Computed values

Q: What does r2SCAN give for Al_i migration in orthorhombic Ni2Si (Pnma) (axes b < a < c)?
A: The Bader charge on Al at the saddle point is 2.18 e, the transition-state aluminum magnetic moment is 0 μB, the defect relaxation volume in the saddle-point configuration is 22.9 Å^3, the minimum Al-Ni distance at the transition state is 2.16 Å and the minimum Al-Si distance at the transition state is 2.33 Å.

Q: What does r2SCAN on r2SCAN+rVV10 geometries give for a C atom (in a molecule with no bond to the surface; bonded to 3 H and C) of intact adsorbed HexSH on (0001) surface of ruthenium with every fcc hollow occupied by one hydrogen atom (coverage 0.99 per nm²) (remark: the hole is probably overscreened in this small cell)?
A: The C Bader charge (core-hole state, incl. hole charge) is -1.09 e and the extra electrons in the adsorbate's Bader volumes with the core hole relative to the ground state (overestimate of charge transfer) is 0.18.

Q: What does r2SCAN+rVV10 give for TiO2 (anatase, 16 f.u.) with Ti partially replaced by 1 Mg and 1 W (lowest arrangement found, stress-free, space group Pmm2, the ideal anatase cell's axes a ≤ b) (remark: not checked against measurements)?
A: The lattice parameter a is 3.784 Å, the b-axis lattice constant is 3.788 Å, the unit-cell dimension c is 9.555 Å and the V_cell/Z is 34.24 Å^3.

Q: What does LAK on r2SCAN geometries give for a Ga atom (neighbours O at 1.83, 1.85, 1.93, 1.99 and 2.18 Å; nearest metal Zn at 2.94 Å; 4.87 Å from the defect) at an O vacancy holding one H (charge 0; as H on metal; the missing O was bonded to 3 Ga; nearest metals Ga at 1.9 Å, Ga at 2.0 Å, Ga at 2.4 Å, Zn at 2.9 Å and Zn at 3.4 Å) in amorphous Ga-Zn-O with Ga:Zn = 1:1 (remark: not checked against measurements; a learned potential made the glass; it may ionize in a larger cell; the isotropic part lacks core polarization; this form is never the stable one in HSE06)?
A: The A_iso(⁶⁹Ga) is 76.8 MHz, the principal ⁶⁹Ga hyperfine coupling constant of smallest magnitude is 75.8 MHz, the ⁶⁹Ga hyperfine coupling A_yy (intermediate-magnitude principal value) is 76.1 MHz and the ⁶⁹Ga hyperfine tensor eigenvalue of greatest magnitude is 78.6 MHz.

Q: What does LAK on r2SCAN geometries give for an O atom (bonded to 2 Ga and 1 Zn; 3.48 Å from the defect) at an O vacancy (charge 0; the missing O was bonded to 3 Ga and 1 Zn; nearest metals Ga at 1.6 Å, Ga at 1.8 Å, Ga at 2.1 Å, Zn at 2.7 Å and Ga at 3.5 Å) in amorphous Ga-Zn-O with Ga:Zn = 5:1 (remark: such values missed their lab check; a learned potential made the glass)?
A: The ¹⁷O quadrupole coupling C_Q (eQV_zz/h) is 5.91 MHz.

Task: estimate the PBEsol on rescaled r2SCAN geometries result for carbon in an interstitial position (C_i) in hexagonal TaB2 (P6/mmm) (most stable site, C taken from diamond) (remark: not checked against measurements; the real crystal is probably full of vacancies, unlike this ideal one).
Answer: E_sol (no ZPE) 5.71 eV

Q: What does CCSD(T)//ωB97X-D3(BJ) give for the gas-phase dissociative electron attachment e⁻ + 4-MeOC6H4NH2 → C7H7O⁻ (SMILES COc1cc[c]cc1) + NH2 (parent molecule: 4-methoxyaniline) (remark: not checked against measurements)?
A: The reaction threshold energy from thermochemistry at 0 K is 3.25 eV.

Task: estimate the transition-state theory on RPBE with r2SCAN+rVV10's prefactor result for an isolated Os adatom on Rh(100) (remark: the same calculation in r2SCAN+rVV10 missed its lab check on barriers; the prefactor is assumed, and may be tenfold off).
Answer: site-exchange rate per path with a top-layer atom, 25 °C 260 s⁻¹, site-exchange rate per path with a top-layer atom, 100 °C 27000 s⁻¹, site-exchange rate per path with a top-layer atom, 250 °C 5.2e+06 s⁻¹ and site-exchange rate per path with a top-layer atom, 400 °C 9.6e+07 s⁻¹

Q: What does rev-vdW-DF2 give for an ordered monolayer of the alcohol C12H26O (R-OH → RO* + H*, R = dodecyl, H* on a surface anion) on bare rutile TiO2(110) (3.49 molecules per nm², 2 per cell) (remark: this kind of calculation missed its lab check; sensitive to the slab's thickness; such tilts were far too large; protons moved, so the layer isn't quite the equation's product)?
A: The mean chain tilt from the substrate normal is 54 degrees.

Q: What does RPBE//rev-vdW-DF2 give for the reaction Al(N(CH3)2)3* + RuF5* → Al(N(CH3)2)3F* + RuF4* on Al/Ru-terminated RuAl(110) (remark: this method puts whole depositions too far uphill)?
A: The reaction energy at infinite separation of the adsorbed species is -1.14 eV.

Task: estimate the r2SCAN-D4/SMD//B3LYP-D4 result for the aqueous cleavage of the Si-Si bond of SiF3-SiH3 (a cluster model of silicon) by acid hydrolysis with H3O⁺ (3 further explicit waters, etchant at 1 mol/L, associative path) (remark: this method missed its lab check; probably too high, as the hydronium must stay beside the bond).
Answer: Gibbs free energy of association of the separated reactants into the reactant complex at 25 °C 36.1 kJ/mol, Gibbs free energy of the first transition state (Si-O bond formation and H transfer) relative to the separated reactants at 25 °C 95.7 kJ/mol, ΔG_IM relative to the sum of the isolated reactants (adduct intermediate, T = 25 °C) 59.7 kJ/mol, Gibbs free energy of TS2 (Si–Si cleavage and H transfer) relative to the separated reactants at 25 °C 157.9 kJ/mol and relative free energy of the product complex (PC) at 25 °C, with the sum of the isolated reactants set to zero -62.2 kJ/mol

Q: What does r2SCAN+rVV10 give for the ligand transfer O* + COCl2 → O-COCl* + Cl*, which hands Cl to a top Al atom (originally bonded to 3 O) on clean a-Al2O3 (1.11 nm² cell) (remark: not checked against measurements; one patch of a glass that a learned potential made)?
A: The E_ads of the reactant prior to reaction (more negative = stronger binding) is -1.56 eV and the reaction energy relative to the separated reactants, at the most favorable site found is -2.97 eV.